Computed values

Hf2Mn3Fe [P6_3/mmc] by PBEsol → enthalpy of formation -0.3 eV atom⁻¹